Calculated properties

Calculations on La2NiCuGe2 [P-6m2, No. 187] with PET-OMat-S (machine-learned potential) (remark: without LO-TO splitting) yield a highest-frequency Γ mode without LO–TO splitting of 215 cm-1.
Calculations on LiScPb2O6 [R3, No. 146] (uniaxial strain ε = -0.8% along [11-20]) with r²SCAN yield a lowest zone-centre optic mode frequency (negative when imaginary) of 122.0 cm-1, a one-third of the trace of the high-frequency dielectric tensor of 5.563 and a static refractive index n(0) averaged over directions of 2.359.
Calculations on ZnSiSe3 [R-3] with GGA-PBEsol (remark: doubtful) yield a low-frequency dielectric constant of 15.1.
Calculations on Zr3SnH [Pm-3m, No. 221] (at the lattice parameters of Ti3SnH) with HSE yield a density of states within about 0.2 eV of the Fermi energy of 0.901 states/eV per atom.
With HSE, we obtain for SnPbSi2O8 [C2/m] a calculated band gap of 2.76 eV.
With HSE, we obtain for ScN [P-6m2] a formation energy from the elements of -1.54 eV per atom. Experiment gives ScN (Fm-3m) a formation enthalpy of -75 kcal/mol (298 K).
Calculations on CaCu4P2 [R-3m, No. 166] (+0.5% equibiaxial strain in (0001)) with MS-B86bl yield a density of states within about 0.2 eV of the Fermi energy of 0.197 states/eV per atom.
Calculations on ilmenite ZnSnO3 (+3% (0001) biaxial strain, out-of-plane dimension fixed) with GGA-PBEsol yield an energy relative to the unstrained structure of 26.20 meV atom⁻¹ and an average in-plane stress (σxx + σyy)/2 (tensile > 0) of 11.41 GPa.
Calculations on Hf4AlPC2 [P-6m2] with GGA-PBEsol yield a bulk modulus of 160 GPa.
With optB88-vdW, we obtain for BaCaLa2Ir [P4/mmm, No. 123] an atomic volume of 37.2 Å3/atom.
With vdW-DF2, we obtain for ordered PbSnSeTe0.5S0.5 [Pmm2, No. 25] a me* of 0.18 m_e.
With r2SCAN+SOC, we obtain for ZnGePAs [Cm, No. 8] a calculated band gap of 0.00 eV.
With r²SCAN, we obtain for HgIn2Te4 [P-42m] a calculated band gap of 0.99 eV. As measured, HgIn2Te4 (phase not stated) has a band gap of 0.86 eV (298 K).
Calculations on Mn3Co [Pm-3m, No. 221] with r²SCAN (remark: doubtful) yield a cell parameter a of 3.449 Å.
With GGA-PBEsol, we obtain for Sc4Bi2AsTe [Cmmm, No. 65] a formation energy from the elements of -1.02 eV per atom.
With RPA@r2SCAN, we obtain for TaGe [I41md, No. 109] a formation energy from the elements of -0.06 eV per atom.